{"compound": "gas-phase dissociative ionization e⁻ + Si(OMe)3(O2CH) → Si(OMe)3 + O2CH⁺ (rearranged) + 2 e⁻", "method": "PBE0-D3(BJ)//ωB97X-D3(BJ)", "remark": "not checked against measurements", "thermochemical threshold energy at 0 K [eV]": 12.86}
{"compound": "zinc-blende SiGe", "space_group": "F-43m", "system": "Cu on Si's site, an ordered alloy, charge 0, spin 1/2, about Cs symmetry, nucleus: Cu with 4 Ge at 2.33 to 2.39 Å, part of the defect, 2.39 Å from the atom with the most spin", "method": "DD-PBE0 on HSE06 geometries", "remark": "not checked against measurements; not the lowest state that a search found; not HSE06's ground state; probably depends on the cell's size; a mean over unlike nuclei or directions; sensitive to the k-mesh; rough, as it's sensitive to the k-mesh; the sign means little, as η is near 1", "quadrupole coupling eQVzz/h of ⁶³Cu [MHz]": 34.0}
{"compound": "step c-[C(CH3)(SiI2)CHCHCHCH](ad) → c-[C(CH3)(SiI)CHCHCHCH](ad) + I(ad) on the Si-terminated (011) facet of PtSi (b < a < c)", "method": "harmonic transition-state theory on r²SCAN+rVV10//rev-vdW-DF2", "remark": "the same calculation in rev-vdW-DF2 missed its lab check on barriers; the saddle has no imaginary mode on a rigid slab", "log10 of the forward rate constant in s⁻¹ (200 °C)": 6.8, "log10 of the forward rate constant in s⁻¹ (300 °C)": 7.8, "log10 of the forward rate constant in s⁻¹ (400 °C)": 8.6, "log10 of the backward rate constant in s⁻¹ (300 °C, per site at unit coverages)": 5.4}
{"compound": "non-crystalline SiO2 carrying 4.1 Si-CH3 moieties per nm²", "system": "etch step (*O)3Si(CH3) + HF(g) + NH3(g) → (*O)2SiF(CH3) + *OH + NH3(g) (HF breaking the Si-O back bond, with NH3 as the proton's relay), Si site with initial Si-O bond lengths of 1.62, 1.64 and 1.67 Å and Si-C of 1.85 Å, cleavage of the 1.62 Å bond, 1.45 nm² surface cell", "method": "transition-state theory on HSE06-D3(BJ)//r²SCAN+rVV10 with a ωB97M-V cluster correction", "remark": "r2SCAN+rVV10 missed its lab check on barriers; may include the release of crowding strain; one patch of a glass that a learned potential made; one site of one small amorphous model; the products lie above the transition state", "log10 of the rate constant of crossing the barrier in s⁻¹ (from the adsorbed state, 25 °C)": 0.8, "log10 of the rate constant of crossing the barrier in s⁻¹ (from the adsorbed state, 250 °C)": 5.4, "log10 of the rate constant of crossing the barrier in s⁻¹ (from the adsorbed state, 600 °C)": 7.8}